{"compound": "Be₂GeP₄Sn", "space_group": "I4̄, no. 82", "method": "SevenNet-l3i5+D3(BJ) (machine-learned potential)", "remark": "without LO-TO splitting", "top optical phonon [cm⁻¹]": 595}
{"compound": "Ge5Si3C2", "space_group": "Imm2", "method": "PBEsol", "remark": "without LO-TO splitting", "top optical phonon [cm⁻¹]": 568}
{"compound": "Sr-Rh-Ag compound Sr₆Rh₂Ag", "space_group": "P3̄1m, no. 162", "method": "PBEsol", "remark": "without LO-TO splitting", "top optical phonon [cm⁻¹]": 136}
{"compound": "YScCu2O4", "space_group": "P-3m1", "method": "MACE-MPA-0+D3(BJ) (machine-learned potential)", "remark": "without LO-TO splitting", "top optical phonon [cm⁻¹]": 732}
{"compound": "Ba-In-Bi compound BaIn₃Bi", "space_group": "I4mm, no. 107", "method": "PET-OMAD-S (machine-learned potential)", "remark": "without LO-TO splitting", "top optical phonon [cm⁻¹]": 125}
{"compound": "Ni-Ag-Cu compound NiAgCu₅", "space_group": "R3m, no. 160", "method": "EAM (force field)", "remark": "without LO-TO splitting", "top optical phonon [cm⁻¹]": 267}
{"compound": "rubidium magnesium silver telluride (RbMgAgTe₂)", "space_group": "I4̄m2, no. 119", "method": "SOGGA", "remark": "without LO-TO splitting", "top optical phonon [cm⁻¹]": 259}
{"compound": "iron mercury oxide (FeHgO)", "space_group": "C2/m, no. 12", "method": "PBEsol", "remark": "without LO-TO splitting", "top optical phonon [cm⁻¹]": 694}
{"compound": "Ni-Cu compound Ni₈Cu₃", "space_group": "C2/m, no. 12", "method": "EAM (force field)", "remark": "without LO-TO splitting", "top optical phonon [cm⁻¹]": 285}
{"compound": "tungsten cobalt nickel silicide (WCoNi₂Si₅)", "space_group": "P3m1, no. 156", "method": "PBEsol", "remark": "without LO-TO splitting", "top optical phonon [cm⁻¹]": 387}
{"compound": "Mg-Cu-In compound Mg₄CuIn", "space_group": "C2/c, no. 15", "method": "PBEsol", "remark": "without LO-TO splitting", "top optical phonon [cm⁻¹]": 283}
{"compound": "cesium copper fluoride (CsCuF₃)", "space_group": "P4/mbm, no. 127", "method": "PBEsol", "remark": "doubtful; without LO-TO splitting", "top optical phonon [cm⁻¹]": 532}
{"compound": "ZrTa5Ru6", "space_group": "P2/m", "method": "PET-MAD-S 1.6 (machine-learned potential)", "remark": "without LO-TO splitting", "top optical phonon [cm⁻¹]": 240}
{"compound": "copper cobalt bromide (Cu₂CoBr₄)", "space_group": "I4̄2m, no. 121", "method": "MACE-MPA-0 (machine-learned potential)", "remark": "without LO-TO splitting", "top optical phonon [cm⁻¹]": 201}
{"compound": "ScV4Ru5", "space_group": "P4/mmm", "method": "PBEsol", "remark": "without LO-TO splitting", "top optical phonon [cm⁻¹]": 308}
{"compound": "Ag-Cu compound Ag₅Cu₂", "space_group": "R3̄m, no. 166", "method": "PET-OMat-S (machine-learned potential)", "remark": "without LO-TO splitting", "top optical phonon [cm⁻¹]": 223}
{"compound": "Nb-V-Pt compound NbV₄Pt₅", "space_group": "P4/mmm, no. 123", "method": "MACE-MPA-0 (machine-learned potential)", "remark": "without LO-TO splitting", "top optical phonon [cm⁻¹]": 251}
{"compound": "IrCu", "space_group": "C2/m", "method": "PET-OMat-S (machine-learned potential)", "remark": "without LO-TO splitting", "top optical phonon [cm⁻¹]": 239}
{"compound": "C₃Si₂Ti", "space_group": "Imm2, no. 44", "method": "PET-OMat-S+D3(BJ) (machine-learned potential)", "remark": "without LO-TO splitting", "top optical phonon [cm⁻¹]": 794}
{"compound": "Cr-Ir-Rh compound CrIr₂Rh", "space_group": "I4/mmm, no. 139", "method": "PET-OMat-S (machine-learned potential)", "remark": "without LO-TO splitting", "top optical phonon [cm⁻¹]": 238}
{"compound": "sodium magnesium tin selenide (Na₂MgSnSe₄)", "space_group": "I4̄, no. 82", "method": "PBEsol", "remark": "without LO-TO splitting", "top optical phonon [cm⁻¹]": 300}
{"compound": "Ru-Pt-Ni compound RuPtNi₂", "space_group": "I4̄m2, no. 119", "method": "MACE-MPA-0 (machine-learned potential)", "remark": "without LO-TO splitting", "top optical phonon [cm⁻¹]": 215}
{"compound": "O₄SbV", "space_group": "P2₁/c, no. 14", "method": "r2SCAN", "remark": "not the ground state; without LO-TO splitting", "top optical phonon [cm⁻¹]": 767}
{"compound": "yttrium iridium silicide (Y₂IrSi)", "space_group": "Amm2, no. 38", "method": "PBEsol", "remark": "without LO-TO splitting", "top optical phonon [cm⁻¹]": 331}
{"compound": "Pt-Cu-Al compound PtCu₂Al", "space_group": "I4̄m2, no. 119", "method": "SevenNet-l3i5 (machine-learned potential)", "remark": "without LO-TO splitting", "top optical phonon [cm⁻¹]": 259}
{"compound": "Hf4MnFe3", "space_group": "P4/mmm", "method": "PET-OMat-S (machine-learned potential)", "remark": "without LO-TO splitting", "top optical phonon [cm⁻¹]": 245}
{"compound": "barium strontium indium arsenide (Ba₂SrIn₂As₄)", "space_group": "C2/m, no. 12", "method": "r2SCAN", "remark": "without LO-TO splitting", "top optical phonon [cm⁻¹]": 215}
{"compound": "Ag-In compound Ag₄In₅", "space_group": "C2/m, no. 12", "method": "PET-OMat-S (machine-learned potential)", "remark": "without LO-TO splitting", "top optical phonon [cm⁻¹]": 151}
{"compound": "Ti-Ir-Pt compound TiIrPt", "space_group": "P6₃/mmc, no. 194", "method": "MACE-MPA-0 (machine-learned potential)", "remark": "without LO-TO splitting", "top optical phonon [cm⁻¹]": 266}
{"compound": "hafnium gallium nitride (Hf₂GaN)", "space_group": "R3m, no. 160", "method": "PET-MAD-S 1.6 (machine-learned potential)", "remark": "without LO-TO splitting", "top optical phonon [cm⁻¹]": 525}
{"compound": "Ti6Co5Cu", "space_group": "Immm", "method": "EAM (force field)", "remark": "without LO-TO splitting", "top optical phonon [cm⁻¹]": 299}
{"compound": "Ta-Mo compound TaMo₆", "space_group": "R3̄, no. 148", "method": "PET-OMat-S (machine-learned potential)", "remark": "without LO-TO splitting", "top optical phonon [cm⁻¹]": 237}